Computed values

Boltzmann equation in r2SCAN predicts that Sc₂SeSi in I4₁/amd (temperature: 600) (remark: without scattering by electrons; metallic, and in good metals electrons carry most of the heat; the lattice part leaves out scattering by electrons, so may be too high) has a Tr(κL)/3 at 600 K from DFT (r2SCAN) and the Boltzmann transport equation of 9.87 W/mK, a minimum principal component of κph(600 K) from the BTE at the r²SCAN level of 7.64 W/mK and a κL anisotropy (max/min) at 600 K from the r²SCAN phonon BTE of 1.44.
Boltzmann equation in r2SCAN gives AlAs (temperature: 600) a Tr(κL)/3 at 600 K from DFT (r2SCAN) and the Boltzmann transport equation of 40.67 W/mK, a minimum principal component of κph(600 K) from the BTE at the r²SCAN level of 40.67 W/mK, a κL anisotropy (max/min) at 600 K from the r²SCAN phonon BTE of 1.00, an average relative linewidth ⟨Γ/ω⟩ at 600 K from the r2SCAN phonon Boltzmann equation of 0.70 % and a coherence fraction κC/(κP + κC) at 600 K from r2SCAN BTE calculations of 0.00 %.